{"compound": "Sc2CuGa9", "space_group": "P4/mmm", "method": "r²SCAN", "calculated band gap [eV]": 0.00}